DFT results

CH3C(CH)CH2(ads) on Mo(321) by rev-vdW-DF2 (remark: this method missed its lab check) → E_form using CH4 gas and H2 gas as references 1.94 eV
amorphous InGaZnO4, In atom (bonded to 6 O; 2.68 Å from the defect) at interstitial H (charge +1; as a hydroxyl; nearest metals Zn at 2.3 Å, Zn at 2.4 Å, Zn at 2.5 Å, In at 2.5 Å and In at 2.7 Å) by r²SCAN (remark: such values missed their lab check, which had only other elements; a learned potential made the glass) → C_Q (e²qQ/h) of ¹¹⁵In -172 MHz, EFG asymmetry parameter η 0.71
solid TiBr4, molecular crystal, space group Pa-3, 8 formula units per primitive cell by rev-vdW-DF2 → mean Ti–Br bond distance 2.332 Å, shortest intermolecular d(Br···Br) 3.92 Å
a-Si4O5N2, one Ne atom, lowest-energy solute site in one amorphous cell, centred 2.85 Å from the nearest atom of the solute-free host, minimum solute–host separation r(Ne–O) = 2.87 Å by r2SCAN+rVV10 (remark: not checked against measurements; a learned potential made the glass) → incorporation energy E_inc (free-gas reference, negative means bound) -0.16 eV, solution-energy zero-point correction ΔE_ZPE 0.01 eV
rhodium aluminide (RhAl) (Pm-3m, no. 221), V_{Rh} defect by RPBE + defect scattering theory (remark: not checked against measurements; may not be converged with the cell's size) → residual resistivity per atomic percent in the dilute limit 4.85 μΩ cm per at.%
the reaction Ir(C2H5)(CO)3* + H* → Ir(CO)3* + C2H6* on Al/Ir-terminated IrAl(110) by r2SCAN+rVV10//rev-vdW-DF2 (remark: the same calculation in rev-vdW-DF2 missed its lab check) → activation energy relative to the separately adsorbed reactants 1.12 eV
OH-terminated amorphous HfO2 (6.7 OH nm⁻²), ethanol adsorbed, lateral cell area 1.19 nm², under 10 Pa of gas by transition-state theory on optB88-vdW//r2SCAN+rVV10 (remark: not checked against measurements; one patch of a glass that a learned potential made) → log10 of the fractional coverage of physisorbed or chemisorbed intact molecules in equilibrium with the gas at 250 °C, not counting reactions -2.5
SiO2(101) surface (α-cristobalite) bearing 4.9 OH/nm² as single silanols, reaction O-SiMe2(NMe2)* + HCOOH → O-SiMe2(O2CH)* + HNMe2 (co-reactant's ligand exchange; following O-H* + SiMe2(NMe2)2 → O-SiMe2(NMe2)* + HNMe2; the grafted Si is bonded to one O of the surface), surface cell area 1.63 nm² by r2SCAN+rVV10 → formed Si-O bond length in the final state (FS) 1.73 Å
Cu (Fm-3m), Ti-P pair (Ti on Cu's site and P on Cu's site), 108-site supercell by RPBE on rescaled r2SCAN geometries (remark: not checked against measurements; only an order of magnitude, with no vibrational entropy) → log10 of the equilibrium association constant K = [XY]/([X][Y]) in dilute solution at 100 °C (pair and free-solute concentrations per host atom) 5.4, log10 of the equilibrium association constant K = [XY]/([X][Y]) in dilute solution at 400 °C (pair and free-solute concentrations per host atom) 3.5
bixbyite diindium trioxide (Ia-3, no. 206), N_{O}–H_{i}, charge +1, spin 1/2, about C1 symmetry, nucleus: In with 4 O at 2.07 to 2.23 Å and 1 N at 2.15 Å, 2.15 Å from the atom with the most spin by r2SCAN on HSE06 geometries (remark: this charge is never the stable one) → ¹¹⁵In nuclear quadrupole coupling constant 152 MHz, integrated spin magnetization in the atom's Voronoi volume -0.008 electrons
free-standing (011) slab of polar orthorhombic (Pca21) ZrO2 with 8 cation layers, c as the polar axis, biaxial strain of -3%, OH⁻/H⁺ adsorbed on the positive/negative polar surfaces, 1 each per 36 Å² by r2SCAN+rVV10 (remark: not checked against measurements; it may have no barrier to the lower form; only metastable) → longitudinal surface stress along the 5.12 Å edge of the surface cell (negative if compressive) 3.71 N/m, surface stress τ transverse to the 5.12 Å unit-cell edge (τ > 0 tensile) 7.55 N/m, unsigned shear surface stress along the cell's 5.12 Å side 0.46 N/m
tantalum monoarsenide (TaAs) (I4_1md, no. 109), unsupported nanowire of diameter 1.64 nm with its axis along [100], made, 42 atoms per unit cell, composition Ta21As21 by r²SCAN (remark: not checked against measurements; partly reconstructed from the ideal cut; magnetic here, unlike the bulk, perhaps spuriously) → energy ΔE above the bulk crystalline phase (T = 0 K) 0.546 eV per atom, excess energy per unit nominal surface area at 0 K 2.07 J m-2
amorphous In-Ga-O with In:Ga = 1:2, O atom (bonded to 2 In and 1 Ga; 2.65 Å from the defect) at an O vacancy holding one H (charge -1; as H on metal; the missing O was bonded to 4 In; nearest metals In at 2.0 Å, In at 2.1 Å, In at 2.2 Å, In at 2.8 Å and Ga at 3.3 Å) by r²SCAN (remark: not checked against measurements; a learned potential made the glass; metals trap two of the electrons, and in HSE06 such forms are almost never as stable as charge +1; without the cell's charged background, about 0.2 eV higher per unit of positive charge; with the core hole its sign may differ) → initial-state O 1s core-level shift (CLS) from the mean O binding energy in the defect-free film -0.66 eV, initial-state O 1s core-level binding energy shift relative to the same atom in the defect-free structure -0.13 eV
amorphous Ir45Ta55 with one Ir atom replaced by Rh, average over sites by RPBE on r2SCAN geometries (remark: not checked against measurements; a learned potential made the glass; only 2 sites gave a value; sites were chosen for an easy hop of the host's atom) → binding energy of the solute–V_Ir pair at neighbouring sites (positive = bound) -0.05 eV, ΔE‡ for the hop into a neighboring Ir vacancy 0.83 eV
Mg in place of Ti at the 180° domain wall on (100) in tetragonal PbTiO3, with a and b clamped to SrTiO3, charge -2, defect at (0.5, 0.5, 0.5) of the non-polar parent's cell, one defect per 65 Å² of wall by HSE06 on r2SCAN+rVV10 geometries (remark: not checked against measurements; uncorrected for its images' field, which can attract the wall) → binding energy of the defect to the domain wall, positive for attraction 0.209 eV, abs(ΔE) between the two domains 0.001 eV
W(C2H4)F5(ads) → WF5(ads) + C2H4(ads) on W(110) by harmonic transition-state theory on RPBE//rev-vdW-DF2 (remark: a bond is so stretched that an adsorbate may be little more than its pieces; the saddle is mainly another motion than the bond's breaking) → log10(k_f/s⁻¹) at 200 °C 11.5, log10(k_f/s⁻¹) at 300 °C 11.7, log10(k_f/s⁻¹) at 400 °C 11.9
gas-phase reaction Cu(nacnac)(NMe3) → Cu(nacnac) + NMe3, nacnac: N,N'-dimethyl-2,4-pentanediiminato by CCSD(T)//PBE0-D3(BJ) → DH_298 (bond dissociation enthalpy) 86.6 kJ mol⁻¹
4H-carborundum, O_{C}–O_{i}, 4H polytype, charge 0, on the C site with 4 Si at 1.89 Å, atom: O with 2 Si at 1.62 Å, part of the defect, the lower in binding energy of 2 such by HSE06 ΔSCF on r2SCAN geometries (remark: such values missed their lab check) → ΔE_B(O 1s) relative to O_C (q = +2) -3.35 eV
gas-phase dissociation AcOEt → OEt + CH3CO, parent molecule: ethyl acetate by PBE0-D3(BJ)//ωB97X-D3(BJ) (remark: not checked against measurements; a structure keeps a stray imaginary mode) → dissociation energy at 0 K 4.07 eV
NH2- and NH-covered beta-phase Si3N4(0001) (6.0 and 6.0 per nm², respectively), Cl atom (bonded to Si; accepting an H bond from N; one of 2 alike) of intact adsorbed SiCl4, adsorbate coverage of 0.67 per nm² by r2SCAN ΔSCF on r2SCAN+rVV10 geometries (remark: not checked against measurements) → E_B(Cl 2p3/2) − E_B(Cl 2p3/2, Cl bonded to Si in SiCl4 gas) -4.05 eV, initial-state contribution to the Cl 2p3/2 core-level shift relative to Cl bonded to Si in gas-phase SiCl4 -2.76 eV, final-state relaxation contribution to the Cl 2p3/2 chemical shift from chlorine bonded to silicon in the free SiCl4 molecule -1.29 eV
Pt(MeCp)Me3 adsorbed on bare Si(100), with buckled dimers (p(2×2)), coverage 0.85 per nm², reacted: split into PtC8H13 (on Si) and CH3 (on Si), 4 Pt-C bonds opened by RPBE-D3//r2SCAN+rVV10 (remark: the same calculation in r2SCAN+rVV10 missed its lab check; other products may be lower) → E_ads for reactive adsorption from the gas phase (negative if exothermic) -3.73 eV
amorphous mixed oxide of indium, gallium and zinc in the atomic proportions 1:3:2, Zn atom (neighbours O at 1.91, 1.95 and 2.10 Å; H at 1.61 Å; nearest metal Ga at 2.99 Å; 1.61 Å from the defect) at interstitial H (charge -1; as H on metal; nearest metals Zn at 1.6 Å, In at 2.1 Å, Ga at 2.4 Å, Ga at 3.1 Å and Ga at 3.2 Å) by r²SCAN (remark: not checked against measurements; a learned potential made the glass; usually not the lowest form at this charge; includes a lasting rearrangement of the glass; without the cell's charged background, about 0.2 eV higher per unit of positive charge; with the core hole its sign may differ) → initial-state Zn 1s core-level shift (CLS) from the mean Zn binding energy in the defect-free film 0.62 eV, initial-state Zn 1s core-level binding energy shift relative to the same atom in the defect-free structure 0.33 eV
an adlayer of NO on Ru(0001), 1.02 nm² cell by r2SCAN+rVV10//rev-vdW-DF2 → integral adsorption energy per adsorbate at 15.7 nm⁻² (negative if bound) -2.41 eV
SiH3SiHSiH3 adsorbed on Ni/Si-terminated NiSi(111) precovered with 1.9 (Cp) per nm², 1.54 nm² cell by optB88-vdW//rev-vdW-DF2 (remark: the same calculation in rev-vdW-DF2 missed its lab check on clean surfaces; the clean surface's cell may differ in width) → coverage-induced change in adsorption energy from the clean surface (positive if weaker) -0.15 eV
MoO2Cl2 on defective single-layer MoS2 (unsupported), with 1 in 16 S sites of the top S layer vacant, non-dissociative adsorption, θ = 0.72 nm⁻² by r2SCAN+rVV10 (remark: at best metastable, as a reacted form is lower in r2SCAN+rVV10) → Q_Bader(adsorbate), net -0.03 e, vacuum-level change caused by the adsorbate 0.19 eV
Mo6 cluster adsorbed on clean RuO2(110), unreacted adsorbed state by PBEsol (remark: the same calculation in r2SCAN+rVV10 missed its lab check; a larger cell may hold a lower, longer shape; rests on an intact structure that is metastable against reacting with the surface; the slab's magnetism may be an artefact; the flat form may be barely stable, or a saddle; the heaped form may be barely stable, or a saddle; the flat form isn't level) → energy of the heaped or upright form less the flat-lying form 0.09 eV
bare Pt(111), full inhibitor layer of pyridine (bound by pyridine → C5H4N* + ½ H2), 1.67 nm² cell, 4.2 molecules per nm² by RPBE//r2SCAN+rVV10 (remark: r2SCAN+rVV10 missed its lab check on layers' densities and losses) → mean reaction energy, ΔE_rxn, per molecule 0.28 eV, re-adsorption reaction energy of the least strongly bound molecule 1.27 eV
gaseous Ti(NMe2)(OH), name: (dimethylamido)(hydroxo)titanium by CCSD(T)//ωB97X-D3(BJ) (remark: not checked against measurements) → vertical ionisation energy (VIE) 6.30 eV, first adiabatic ionization energy 6.14 eV
gaseous TeOF3, name: trifluorooxotellurium by binary-encounter-Bethe (BEB) theory on Hartree-Fock orbitals with an ωB97M-V threshold (remark: not checked against measurements) → Maxwellian electron-impact ionization rate coefficient at T_e = 2 eV 1.9e-17 m³/s, Maxwellian electron-impact ionization rate coefficient at T_e = 3 eV 3e-16 m³/s, Maxwellian electron-impact ionization rate coefficient at T_e = 5 eV 3.5e-15 m³/s, Maxwellian electron-impact ionization rate coefficient at T_e = 10 eV 2.9e-14 m³/s
the gas-phase ion-pair formation e⁻ + COBr → CBr⁺ + O⁻ + e⁻ by ωB97M-V//ωB97X-D3(BJ) (remark: not checked against measurements) → E_th (thermochemical, 0 K) 14.87 eV
clean Cu(111) surface versus an a-SiO2 surface with 4.1 OH groups per nm², initial uptake of bis(cyclopentadienyl)cobalt after the inhibitor acetic acid (100 Pa; a layer with a one-molecule gap in each cell wherever it stays), p_precursor = 10 Pa by transition-state theory on optB88-vdW//r2SCAN+rVV10 (no better than guessing on published processes) (remark: r2SCAN+rVV10 missed its lab check on sticking probabilities; first steps on ideal surfaces, not a film's selectivity; one patch of a glass that a learned potential made; the slab has a lower form; this approach missed its lab check on selectivity; uptake on Cu(111) is rough) → log10 uptake rate on Cu(111) minus log10 uptake rate on SiO2 at 150 °C -6.3
ruthenium monoaluminide (RuAl) (Pm-3m, no. 221), chemical (antisite) disorder, S_LRO = 0.75, versus 1 for the ordered crystal and 0 for random site occupancy by PBEsol → typical spacing from one aluminum atom to the closest other aluminum atom 2.71 Å, typical shortest Al–Ru distance for each Al atom 2.53 Å, typical spacing from one ruthenium atom to the closest other ruthenium atom 2.65 Å